Calculated properties

Within diffusion Monte Carlo on cohesion (with LDA's fixed nodes), maleevite (BaSi2B2O8) is found to have an E_coh (DMC) of 6.59 eV/atom.
Within r2SCAN, a (0001) slab of Mg5GdSb4 (P-3m1) is found to have a work function φ of 2.7 eV.
Li2FeC2O6 (P2_1/c) was studied in HSE06, where its magnetic moment equals 0.0 Bohr magnetons per atom.
WMnCa2O6 (R3) was studied in HSE06, where its E (HSE06) equals 141 GPa, its modulus of rigidity equals 54 GPa and its B (HSE06) equals 118 GPa.
Within r2SCAN+U, fluorite-type MnF2 is found to have a density ρ of 4.46 g/cm³ and an energy above the convex hull of competing phases of 27 meV per atom. In experiments on MnF2 (P42/mnm), the density is 3.98 g/cm³ (single crystal).
Within AFQMC on cohesion (against r2SCAN), AlSbO4 (I-4) is found to have an AFQMC correction to E_coh of 0.00 eV/atom.
Within r2SCAN, LiMgH3 (R3c) (remark: the crystal is unstable) is found to have a ΔE for H2 release of 0.75 eV per molecule.
Within r2SCAN+rVV10, a (112) slab of MnMgTe2 (P-4m2) is found to have a surface energy per unit area of 0.5 J/m2.
Within ab initio molecular dynamics (r2SCAN, at a learned potential's melting point), Bi5Pd6Ca3 (Immm) is found to have a volume of the solid at the calculated melting point from ab initio molecular dynamics of 23.90 Å³ per atom.
Within r2SCAN, Ba2Ru3O10 (C2/m) is found to have a mean atomic volume of 14 Å³ per atom.
Within HSE06, kotoite-type Cd3B2O6 is found to have a calculated minimum direct band gap of 3.23 eV and a calculated energy gap including spin-orbit interaction of 3.23 eV.
A (001) slab of Zr5N4 (I4/m) was studied in r2SCAN, where its surface energy per unit area equals 1.6 J/m2.
A (20-1) slab of SnGa4O8 (C2/m) was studied in r2SCAN, where its surface energy per unit area equals 0.8 J/m2.
BaCuV2O7 (Pnma) was studied in r2SCAN+U, where its modulus of rigidity equals 34 GPa and its Young's modulus (Y) equals 91 GPa.
BaSiTe3 (P-1) was studied in r2SCAN+rVV10, where its density ρ equals 5.11 g/cm³, its energy above the convex hull of competing phases equals 65 meV per atom and its cohesion energy equals 3.79 eV/atom.
Within r2SCAN+DMFT at 600 K with a fixed double counting, paramagnetic, TiRe2 (I4/mmm) is found to have a paramagnetic DMFT band gap of 0.0 eV, a mass enhancement m*/m from DFT+DMFT of 1.00, a coefficient of the T-linear electronic heat capacity per formula unit in DMFT of 3.7 mJ/(mol K²), a maximum instantaneous local moment along a single axis (DMFT) of 1.55 μB and a largest PM-state long-lived site magnetic moment along one axis calculated with DMFT of 0.10 μB.
Within r2SCAN, a (12-1) slab of Sc5O7 (P-1) is found to have a surface energy per unit area of 1.1 J/m2.
Within r2SCAN, the (10-11) surface of ScNi5 (P6/mmm) is found to have a surface energy per unit area of 2.2 J/m2.
MnFe5Al4 (Pmmm) was studied in r2SCAN+DMFT at 600 K with a fixed double counting, where its minimum of the magnetic-ion character at the VBM and at the CBM (DMFT, 0 if gapless or if the gap is set by a wide band) equals 0.00 %.
Within r2SCAN, tau-boride Al2Co21B6 is found to have a density ρ of 8.04 g/cm³, an energy above the convex hull of competing phases of 32 meV per atom, a cohesion energy of 5.11 eV/atom and an electronic DOS g(EF) of 0.84 per eV per atom.
Within r2SCAN, Mn2CuB2 (P4/mbm) is found to have a mean atomic volume of 9 Å³ per atom.
ZnErCsTe3 (Cmcm) was studied in HSE06+D3 (remark: 4f levels left out), where its calculated electronic band gap equals 1.9 eV. Experimentally, it has a band gap of 2.12 eV (approximate value).
Within r2SCAN+U, the (110) surface of FeZrSbO6 (P42nm) is found to have an ionization energy of 7.4 eV.
Within r2SCAN+rVV10, SrRbCl3 (Pm-3m) is found to have a mean atomic volume of 35 Å³ per atom.